* CoNi₂Sb [P4/mmm]: r2SCAN magnetic moment 0.49 μB/atom
* Ga₄RhNi₂La [R3̄m]: r2SCAN resistivity times mean free path along worst axis 30.2 ×10⁻¹⁶ Ω m²
* MoSrF₇ [P2₁]: HSE06 sizes of the largest moments within atomic spheres (Mo) 0.55 μB
* aragonite-type PbCO₃: r2SCAN bulk over shear modulus 2.88, longitudinal sound speed 3.83 km/s, transverse sound speed 1.86 km/s, mean sound speed 2.09 km/s, Debye temperature 262 K, minimum lattice thermal conductivity 0.74 W/(m K)